First-principles data

| crystal | symmetry | system | functional | remark | result |
|---|---|---|---|---|---|
| Ba2BiSbO6 | R-3 | -2% biaxial strain in the (0001) plane | r²SCAN | without LO-TO splitting | highest phonon wavenumber at q = 0 (without LO–TO splitting) 711 cm^-1 |
| Ag3Au2Sn | C2 | - | r²SCAN+SOC | - | calculated energy band gap 0.00 eV |
| YLiO2 | R-3m | - | MACE-MPA-0 (machine-learned potential) | - | formation enthalpy -2.97 eV/atom |
| CaCdZn2S4 | Amm2 | - | GGA-PBEsol | - | lowest zone-centre optic mode frequency (negative when imaginary) 44.68 cm^-1; direction-averaged optical dielectric constant 5.674; long-wavelength index of refraction (isotropic average) 2.382 |
| Bi2Sb4O8S | P-1 | - | SevenNet-0 (machine-learned potential) | - | GH 11.89 GPa; Young's modulus (Voigt–Reuss–Hill average) 28.87 GPa; largest normal-mode wavenumber at the simulation cell's Brillouin-zone center 663.4 cm^-1; polycrystalline Poisson's ratio ν (Hill average) 0.214; speed of sound (longitudinal, polycrystalline) 2.368 km/s; polycrystalline shear wave velocity 1.429 km/s |
| ZrRhPt | P63/mmc | - | GGA-PBEsol | - | resistivity ρ at 300 K 39.0 uOhm cm |
| Pd3Ni3Ge2Si | P-62m | - | GGA-PBEsol | - | stiffness matrix element C33 225.3 GPa; stiffness matrix element C44 98.92 GPa; polycrystalline Poisson's ratio ν (Hill average) 0.357; speed of sound (longitudinal, polycrystalline) 5.381 km/s; polycrystalline shear wave velocity 2.536 km/s; θD from elastic constants 362.7 K |
| MnRh2Sb | Fm-3m | on the lattice of MnCo2Sb | HSE06 | - | magnetic moment 1.41 μB/atom |
| AlFBrI | R3m | on the lattice of ScFBrI | r²SCAN+D3(BJ) | - | lowest zone-centre optic mode frequency (negative when imaginary) -222.8 cm^-1 |
| Ge2Si | P-3m1 | +1.5% biaxial strain in the (0001) plane | PBEsol+SOC | doubtful: the gap is so narrow that the bands may be crossed or inverted | calculated energy band gap 0.12 eV |
| SnTiO3 | P2_1/m | - | rVV10 | - | average volume per atom 14.9 Å^3/atom |
| As4Se3Te3 | Cm | -3% biaxial strain in the (100) plane | rVV10 | - | average volume per atom 26.3 Å^3/atom |
| Ta2MoIr | P4/mmm | - | PET-OMat-S (machine-learned potential) | - | bulk modulus B0 240 GPa |
| Ni5Sn | Cmmm | - | PBEsol+SOC | - | calculated energy band gap 0.00 eV |
| Zr6WPt | I4/mmm | - | MACE-MPA-0 (machine-learned potential) | - | bulk modulus B0 127 GPa |
| In4PSb3 | R3m | -4.5% biaxial strain in the (0001) plane, other dimensions held | HSE06 | - | calculated energy band gap 0.00 eV |
| SnGeO4 | I-4m2 | at 15 GPa | PBEsol+D3(BJ) | - | calculated energy band gap 1.75 eV |
| barium metavanadate | Pbam | - | N12 | - | average volume per atom 13.0 Å^3/atom |
| Cs2TaNbO6 | R3m | - | GGA-PBEsol | doubtful | harmonic average of the effective mass of holes over crystal directions 2.242 m_e |
| RbLiI2 | Immm | - | r²SCAN | - | calculated energy band gap 4.36 eV |
| titanium orthosilicate | I-4 | - | rigid-ion Morse (force field) | - | average volume per atom 20.0 Å^3/atom |
| Cu6In2N | Fm-3m | - | GGA-PBEsol | - | lowest zone-centre optic mode frequency (negative when imaginary) 54.41 cm^-1 |
| KRbTl2O2 | Cm | -2.4% biaxial strain in the (010) plane | TPSSh | - | calculated Eg (direct) 2.418 eV |
| NbTaGe | Fmmm | - | GGA-PBEsol | - | average volume per atom 16.9 Å^3/atom |
| In3Ga2P3As2 | Imm2 | -1% biaxial strain in the (001) plane | HSE06 | - | unit-cell parameter a 4.058 Å; b-axis lattice constant 4.058 Å; lattice constant c 29.49 Å; crystal density 4.970 g/cc; mean nearest-neighbour distance 2.476 Å; smallest first-neighbour distance of indium 2.534 Å |
| Ca2MgAsClI2 | Pm | - | PET-MAD-S 1.6 (machine-learned potential) | without LO-TO splitting | highest phonon wavenumber at q = 0 (without LO–TO splitting) 340 cm^-1 |
| MgCd2Nd | Fm-3m | - | PBEsol+U | doubtful: the run may have ended in a false, metastable or unconverged electronic or spin state | magnetic moment 1.01 μB/atom |
| Li2Ga | Cmcm | +2% uniaxial strain along [010] | r²SCAN | - | density of states within about 0.2 eV of the Fermi energy 0.219 states/eV per atom; strain energy 1.060 meV per atom; σ_uniaxial (tensile > 0) 0.920 GPa |
| Sc4AlC2Sb | P-6m2 | - | HSE06 | doubtful: it includes the strain energy of another functional's geometry | formation enthalpy -0.74 eV/atom |
| Mg2YSi2 | P4/mmm | +1.6% biaxial strain in the (001) plane, other dimensions held | GGA-PBEsol | without LO-TO splitting | highest phonon wavenumber at q = 0 (without LO–TO splitting) 473 cm^-1 |
| VFeSb | P6_3/mmc | - | LDA | - | density of states within about 0.2 eV of the Fermi energy 1.396 states/eV per atom |
| MgPb2I6 | C2/m | +3% uniaxial strain along [010], other dimensions held | r²SCAN+D3(BJ) | - | mean nearest-neighbour distance 3.071 Å; smallest first-neighbour distance of magnesium 2.913 Å; longest center-to-vertex distance in the Mg coordination polyhedron 3.034 Å |